First-principles data

Formula, Space group, Method, Result
HfAuIn, F-43m, DFT (r2SCAN), density of states effective mass for electrons 1.0 mₑ; effective conduction band density of states (300 K) 2.7e+19 per cm³; energy of the next conduction band above the lowest one 1.28 eV; hole eff. mass 0.90 mₑ; effective hole mass for density of states calculations 4.1 mₑ; effective density of states for holes at T = 300 K 2.1e+20 per cm³
C16H9ClO4, P-1, r2SCAN+rVV10, density of states effective mass for electrons 7.3 mₑ; effective conduction band density of states (300 K) 5e+20 per cm³; energy of the next conduction band above the lowest one 0.05 eV; hole eff. mass 10 mₑ; effective hole mass for density of states calculations 6.5 mₑ; effective density of states for holes at T = 300 K 4.2e+20 per cm³
SrAgF4, I4/mcm, DFT (r2SCAN), density of states effective mass for electrons 28 mₑ; effective conduction band density of states (300 K) 3.6e+21 per cm³; energy of the next same-spin conduction band above the lowest conduction band 0.00 eV; effective hole mass for density of states calculations 26 mₑ; effective density of states for holes at T = 300 K 3.2e+21 per cm³; splitting between the top valence band and the next same-spin band 0.00 eV
Mg14MnTiO16, Pmmm, r2SCAN+U, density of states effective mass for electrons 0.37 mₑ; effective conduction band density of states (300 K) 5.6e+18 per cm³; energy of the next same-spin conduction band above the lowest conduction band 0.33 eV; hole eff. mass 21 mₑ; effective hole mass for density of states calculations 16 mₑ; effective density of states for holes at T = 300 K 1.6e+21 per cm³
K3La2ScS6, C2/m, r2SCAN+rVV10, density of states effective mass for electrons 1.3 mₑ; effective conduction band density of states (300 K) 3.9e+19 per cm³; energy of the next conduction band above the lowest one 0.21 eV; hole eff. mass 1.3 mₑ; effective hole mass for density of states calculations 2.2 mₑ; effective density of states for holes at T = 300 K 8.5e+19 per cm³
Rb2NiPdCl6, Fm-3m, r2SCAN+U, density of states effective mass for electrons 0.71 mₑ; effective conduction band density of states (300 K) 1.5e+19 per cm³; energy of the next same-spin conduction band above the lowest conduction band 1.36 eV; exchange splitting between the conduction band minima of the two spin channels 1.52 eV; hole eff. mass 0.95 mₑ; effective hole mass for density of states calculations 4.3 mₑ
Sr2LaOsO6, P21/c, DFT (r2SCAN), density of states effective mass for electrons 2.1 mₑ; effective conduction band density of states (300 K) 7.6e+19 per cm³; energy of the next same-spin conduction band above the lowest conduction band 0.32 eV; hole eff. mass 3.4 mₑ; effective hole mass for density of states calculations 4.6 mₑ; effective density of states for holes at T = 300 K 2.4e+20 per cm³
AgIrF5, C2/c, DFT (r2SCAN), density of states effective mass for electrons 11 mₑ; effective conduction band density of states (300 K) 9.4e+20 per cm³; energy of the next same-spin conduction band above the lowest conduction band 0.00 eV; hole eff. mass 6.3 mₑ; effective hole mass for density of states calculations 6.3 mₑ; effective density of states for holes at T = 300 K 4e+20 per cm³
BaSrCaSeO6, F-43m, DFT (r2SCAN), density of states effective mass for electrons 0.55 mₑ; effective conduction band density of states (300 K) 1e+19 per cm³; energy of the next conduction band above the lowest one 2.31 eV; hole eff. mass 2.5 mₑ; effective hole mass for density of states calculations 7.2 mₑ; effective density of states for holes at T = 300 K 4.9e+20 per cm³
PtRuO4, P21/c, DFT (r2SCAN), density of states effective mass for electrons 0.76 mₑ; effective conduction band density of states (300 K) 1.7e+19 per cm³; energy of the next same-spin conduction band above the lowest conduction band 0.17 eV; hole eff. mass 2.8 mₑ; effective hole mass for density of states calculations 4.4 mₑ; effective density of states for holes at T = 300 K 2.3e+20 per cm³
ordered BaSe0.75S0.25, Pmmm, r2SCAN+rVV10, density of states effective mass for electrons 0.98 mₑ; effective conduction band density of states (300 K) 2.4e+19 per cm³; energy of the next conduction band above the lowest one 0.00 eV; hole eff. mass 0.85 mₑ; effective hole mass for density of states calculations 2.1 mₑ; effective density of states for holes at T = 300 K 7.8e+19 per cm³
AgPd(CO3)2, P-1, DFT (r2SCAN), density of states effective mass for electrons 10 mₑ; effective conduction band density of states (300 K) 8.3e+20 per cm³; energy of the next same-spin conduction band above the lowest conduction band 0.02 eV; hole eff. mass 4.3 mₑ; effective hole mass for density of states calculations 6.5 mₑ; effective density of states for holes at T = 300 K 4.2e+20 per cm³
ordered Rb1.5Na0.5ZnH4, P-3m1, DFT (r2SCAN), density of states effective mass for electrons 1.3 mₑ; effective conduction band density of states (300 K) 3.7e+19 per cm³; energy of the next conduction band above the lowest one 0.80 eV; hole eff. mass 1.6 mₑ; effective hole mass for density of states calculations 3.3 mₑ; effective density of states for holes at T = 300 K 1.5e+20 per cm³
Cs3Ca2InCl9, P-3m1, r2SCAN+rVV10, density of states effective mass for electrons 5.7 mₑ; effective conduction band density of states (300 K) 3.4e+20 per cm³; energy of the next same-spin conduction band above the lowest conduction band 2.74 eV; hole eff. mass 8.7 mₑ; effective hole mass for density of states calculations 6.2 mₑ; effective density of states for holes at T = 300 K 3.9e+20 per cm³
Tl2SnF6, P-3m1, DFT (r2SCAN), density of states effective mass for electrons 0.96 mₑ; effective conduction band density of states (300 K) 2.4e+19 per cm³; energy of the next conduction band above the lowest one 1.92 eV; hole eff. mass 3.1 mₑ; effective hole mass for density of states calculations 20 mₑ; effective density of states for holes at T = 300 K 2.2e+21 per cm³
PaP2S6, P42/m, r2SCAN+rVV10, density of states effective mass for electrons 9.0 mₑ; effective conduction band density of states (300 K) 6.8e+20 per cm³; energy of the next same-spin conduction band above the lowest conduction band 0.00 eV; exchange splitting between the conduction band minima of the two spin channels 0.41 eV; hole eff. mass 6.1 mₑ; effective hole mass for density of states calculations 2.6 mₑ